TaMo2NbS8 [P-6m2], at 4 GPa by r2SCAN+D3(BJ) → cell length a 3.213 angstrom, c-axis lattice parameter 23.47 angstrom, crystallographic density Dx 5.718 g/cm^3, nearest-neighbor distance averaged over all atoms 2.419 angstrom, shortest S–X distance (X in the first shell) 2.403 angstrom, longest center-to-vertex distance in the S coordination polyhedron 2.436 angstrom
ordered Ti0.5Zr0.5O2 [Cmmm] by PBEsol → average volume per atom 11.5 Å³/atom
ReMoS4 [P-6m2] by PBE+D3(BJ) → average volume per atom 17.0 Å³/atom
GaCuO2 [Cmc21] by LDA (remark: doubtful) → DOS within ~0.2 eV of EF 0.153 states/eV per atom
ZrGe2N4 [R3m] by WC → average electron effective mass 0.15 m₀
ZrGeSiO6 [P2] by r²SCAN → calculated minimum direct band gap 5.263 eV
TiNb3N4 [P-6m2] by PBE → average volume per atom 10.7 Å³/atom
Ge6SeTe5 [Cm], +2% biaxial strain in the (001) plane by LDA → calculated minimum direct band gap 0.572 eV
HfWCN [R3m] by MACE-MPA-0 (machine-learned potential) → formation enthalpy -0.79 eV/atom
TaScSbP [P-6m2], P-6m2 order with 5% unlike pairs by PBE → calculated energy gap 0.00 eV
Zr3Ge3N8 [R-3m] by PBE → calculated energy gap 1.19 eV
Ni3Pt2Fe4Mn [Pm], +1% uniaxial strain along [010] by MACE-MPA-0 (machine-learned potential) → average volume per atom 12.8 Å³/atom